| compound | system | functional | mean Born effective charge of Bi [e] | mean Born effective charge of Hf [e] | mean Born effective charge of Zr [e] | mean Born effective charge of O [e] |
|---|---|---|---|---|---|---|
| P21/c monoclinic phase of Hf0.5Zr0.5O2 with Bi dopants at 18.8% of cation sites and charge-neutralizing O vacancies at 4.69% of sites | stress-free, one quasi-random Hf13Zr13Bi6O61 cell | r2SCAN+rVV10 | 4.43 | 5.24 | 5.28 | -2.68 |